First-principles data

PBE predicts that the (100) surface of Ga5As4Sb [Imm2] (6.1 Å film) has a calculated direct band gap of 0.411 eV.